DFT results

With G₀W₀@r²SCAN, we obtain for TlAuCl2 (space group I4/mcm) (start: r²SCAN) a least direct gap by G0W0 from r2SCAN of 2.79 eV and an excess of the least direct gap over the band gap by G0W0 from r2SCAN of 0.00 eV.